Crystal  Method  Remark  Bond dissociation energy at 0 K [eV]
the gas-phase dissociation HfCp(OMe)3 → HfCp(OMe)2 + OCH3  PBE0-D3(BJ)//ωB97X-D3(BJ)  not checked against measurements  4.64